{"compound": "Au7In2SnBi2", "space_group": "C2/m, #12", "method": "r2SCAN", "density of states at the Fermi level with spin-orbit coupling [per eV per atom]": 0.35}
{"compound": "Zr2TaIr3", "space_group": "Immm, #71", "method": "r2SCAN", "density of states at the Fermi level with spin-orbit coupling [per eV per atom]": 0.32, "E_coh with spin-orbit coupling [eV atom⁻¹]": 7.19}
{"compound": "MgNi2Pt9", "space_group": "P4/mmm", "method": "r2SCAN", "density of states at the Fermi level with spin-orbit coupling [per eV per atom]": 1.09, "E_coh with spin-orbit coupling [eV atom⁻¹]": 5.02}
{"compound": "La6CoRhIr2", "space_group": "R3, #146", "method": "r2SCAN", "density of states at the Fermi level with spin-orbit coupling [per eV per atom]": 0.48, "E_coh with spin-orbit coupling [eV atom⁻¹]": 5.07}
{"compound": "Rb4Pa3USe8", "space_group": "R-3m, #166", "method": "r2SCAN+rVV10", "density of states at the Fermi level with spin-orbit coupling [per eV per atom]": 0.52}
{"compound": "Zr3TaFe4", "space_group": "P4/mmm, #123", "method": "r2SCAN", "density of states at the Fermi level with spin-orbit coupling [per eV per atom]": 0.48, "E_coh with spin-orbit coupling [eV atom⁻¹]": 5.37}
{"compound": "SmNiSb2", "space_group": "P4/nmm, #129", "method": "r2SCAN", "density of states at the Fermi level with spin-orbit coupling [per eV per atom]": 0.57}
{"compound": "Ag2CuPTe4", "space_group": "I-4, #82", "method": "r2SCAN+rVV10", "density of states at the Fermi level with spin-orbit coupling [per eV per atom]": 0.018}
{"compound": "YMgPt2Al2", "space_group": "P-3m1, #164", "method": "r2SCAN", "density of states at the Fermi level with spin-orbit coupling [per eV per atom]": 0.47, "E_coh with spin-orbit coupling [eV atom⁻¹]": 4.91}
{"compound": "TaRh2Ir8", "space_group": "C2/m", "method": "r2SCAN", "density of states at the Fermi level with spin-orbit coupling [per eV per atom]": 0.89, "E_coh with spin-orbit coupling [eV atom⁻¹]": 6.52}
{"compound": "LaSnBi3", "space_group": "Pbcm, #57", "method": "r2SCAN+rVV10", "density of states at the Fermi level with spin-orbit coupling [per eV per atom]": 0.41}
{"compound": "La4IrNSe2", "space_group": "P2/m, #10", "method": "r2SCAN+rVV10", "density of states at the Fermi level with spin-orbit coupling [per eV per atom]": 0.44}
{"compound": "MnAm2SbO7", "space_group": "Imma, #74", "method": "r2SCAN+U", "density of states at the Fermi level with spin-orbit coupling [per eV per atom]": 0.36}
{"compound": "Ta8Mn", "space_group": "I4/mmm, #139", "method": "r2SCAN", "density of states at the Fermi level with spin-orbit coupling [per eV per atom]": 1.11, "E_coh with spin-orbit coupling [eV atom⁻¹]": 7.02}
{"compound": "ordered Ta0.5Nb0.5Sb2", "space_group": "Cm, #8", "method": "r2SCAN", "density of states at the Fermi level with spin-orbit coupling [per eV per atom]": 0.12}
{"compound": "ThOsSi3", "space_group": "I4mm, #107", "method": "r2SCAN", "density of states at the Fermi level with spin-orbit coupling [per eV per atom]": 0.30}
{"compound": "EuAmZrVO6", "space_group": "Cm, #8", "method": "r2SCAN+U", "density of states at the Fermi level with spin-orbit coupling [per eV per atom]": 0.99}
{"compound": "CsRb2Pa3S8", "space_group": "Cm, #8", "method": "r2SCAN+rVV10", "density of states at the Fermi level with spin-orbit coupling [per eV per atom]": 0.37}
{"compound": "TiTaB2", "space_group": "Amm2, #38", "method": "r2SCAN", "density of states at the Fermi level with spin-orbit coupling [per eV per atom]": 0.37, "E_coh with spin-orbit coupling [eV atom⁻¹]": 7.05}